Simulation summary

At the GGA-PBEsol level, NaSbF6 (space group Fm-3m) (-1.5% uniaxial strain along [111]) shows a wavenumber of the lowest-lying optical phonon at the Brillouin zone centre (negative if imaginary) of -37.54 cm⁻¹.